Simulation summary

SevenNet-l3i5 (machine-learned potential) predicts that CSi11 in P3m1 has an average volume per atom of 18.8 Å^3/atom.

Stillinger-Weber (force field) gives ordered Cd0.5Zn0.5Se in R3m a relative energy E_rel (reference: P3m1 structure) of 0.00 meV atom⁻¹.

GGA-PBEsol gives wurtzite MgTe in P63mc (started as Cmc21) a relative energy vs. the wurtzite polymorph of 0.00 meV atom⁻¹.

GGA-PBE predicts that ordered AlSb0.5As0.5 in R3m has a bulk modulus K of 56 GPa.